First-principles data

A neutral vacant molybdenum site (site 6 of 6) in HfVMo<sub>14</sub> (#65) (32-atom cell) was studied in AM05, where its density of states within about 0.4 eV of the Fermi energy equals 0.656 states/eV per atom.

Within vdW-DF3-opt2, a (110)-oriented surface of MgPtAs (#216) (10.7 Å film) is found to have a workfunction of 4.53 eV.

Within rVV10, a ruthenium substitutional on sulfur (site 8 of 8) in AsS<sub>2</sub> (#4) (1 in 16) (remark: doubtful: the moment doesn't fit the electron count, so bands are partly filled on this k-mesh) is found to have a total spin moment m<sub>s</sub> of the cell of 0.697 μB and a maximum spin magnetic moment on a single atom of 0.409 μB.

Within MS-B86bl, the (110) surface of Cd2OS (Cmc21) (3.5 Å film) is found to have an IP of 5.71 eV.

Within HSE06, a neutral vacant aluminum site in Cu<sub>2</sub>InAlO<sub>4</sub> (#12) (32-atom cell, from the pure elements) (remark: doubtful: it includes the strain energy of another functional's geometry) is found to have a formation energy E<sub>f</sub> of 9.94 eV.

Within HISS, a (11-20)-oriented surface of BaVF<sub>6</sub> (#166) (7.4 Å film) is found to have a maximum spin magnetic moment on a single atom of 0.825 μB.

Within PET-MAD-S 1.6 (machine-learned potential), Sn<sub>2</sub>Pb<sub>3</sub>Se<sub>5</sub>S (#12) is found to have an average volume per atom of 29.4 Å³ per atom.

A (010)-oriented surface of SrTlO<sub>2</sub>Br (#11) (4.4 Å film) was studied in HSE03 (remark: doubtful: it includes the strain energy of another functional's geometry), where its surface energy σ equals 0.33 J m-2.

Within HSE06, a (110)-oriented surface of ScAgCuIn (#216) (9.2 Å film) is found to have a density of states within about 0.2 eV of the Fermi energy of 0.376 states/eV per atom.

A (101)-oriented surface of CrIr (#123) (6.4 Å film) was studied in vdW-DF (remark: doubtful), where its total magnetic moment per atom equals 0.34 μB per atom.

Within SevenNet-l3i5 (machine-learned potential), a neutral vacant titanium site in Al<sub>4</sub>Ti<sub>2</sub>C<sub>5</sub> (#166) (33-atom cell, from the pure elements) is found to have a formation energy E<sub>f</sub> of 7.47 eV.

A (101)-oriented surface of Rb<sub>2</sub>OsO<sub>4</sub> (#121) (15.2 Å film) was studied in HSE06, where its calculated band gap equals 2.37 eV.